Computed values

Task: estimate the r²SCAN+D3(BJ) result for pyrophyllite dehydroxylate (Al2Si4O11).
Answer: softest optical mode frequency at q = 0 (negative if unstable) 80.70 cm⁻¹

Task: estimate the mBEEF result for tetragonal Ca3Hg2Ga in P4/mmm.
Answer: DOS within ~0.2 eV of EF 0.467 states/eV per atom

Task: estimate the PET-OMAD-S (machine-learned potential) result for rhombohedral ordered Sn0.375Ge0.375Si0.25 in R3m (remark: without LO-TO splitting).
Answer: maximum zone-center phonon frequency (no LO-TO splitting) 339 cm⁻¹

Q: What does PBEsol give for rhombohedral CaReF6 in R-3m (on the lattice of SrReF6)?
A: The largest atomic spin magnetic moment is 1.735 Bohr magnetons.

Q: What does PBEsol give for monoclinic ScYSe3 in P21/m?
A: The enthalpy of formation is -1.8 eV/atom.

Q: What does PET-MAD-S 1.6 (machine-learned potential) give for cubic As4SiS8 in F-43m (at 0.5 GPa)?
A: The cell volume per atom is 22 Å^3/atom.

Q: What does PBEsol give for monoclinic ordered Mg0.5Cd0.25Zn0.25O in Cm (-0.5% biaxial strain in the (001) plane)?
A: The computed smallest valence-to-conduction band gap at the same k-point is 1.348 eV.

Q: What does PBEsol give for WRu5N3 in P3m1 (remark: without LO-TO splitting)?
A: The maximum zone-center phonon frequency (no LO-TO splitting) is 515 cm⁻¹.

Q: What does PBEsol give for tetragonal MgZr3Ti2 in P4/mmm?
A: The C33 is 125.9 GPa, the C44 is 50.80 GPa, the direction-averaged ωp is 3.983 eV, the intraband plasma frequency ωp (E ∥ ab) is 4.481 eV, the c-axis unscreened plasma energy is 2.725 eV and the direction-averaged ρλ is 11.26 10⁻¹⁶ Ω m².

Q: What does r2SCAN give for MgTi2Rh3 in P4/mmm?
A: The bulk resistivity × MFP, c direction is 45.45 10⁻¹⁶ Ω m².

Q: What does r2SCAN give for monoclinic WVN in C2/m?
A: The EPC constant λ is 0.580 and the electron mean free path at 300 K is 2.992 nm.

Task: estimate the MGGAC result for monoclinic ordered Mg0.25Cd0.25Hg0.5S in Cm.
Answer: hole eff. mass (directional harmonic avg.) 0.389 m_0